tetragonal TiMgCu$_{2}$Se$_{4}$ (No. 121)
functional: r²SCAN
static permittivity: 12.5

InGa3Sb4 (P-43m), Sb 3d5/2 core level
functional: HSE
binding energy from the valence band top: 524.93 eV